Computed values

According to r2SCAN meta-GGA, ScTi3Mn8 [Cm] has a Sc 3d orbital occupancy per atom of 2.0, an E_F-referenced center of mass of the occupied Sc 3d partial DOS of -1.74 eV, a Ti 3d orbital occupancy per atom of 2.9, an E_F-referenced center of mass of the occupied Ti 3d partial DOS of -1.47 eV, a Mn 3d orbital occupancy per atom of 5.7 and an E_F-referenced center of mass of the occupied Mn 3d partial DOS of -2.76 eV.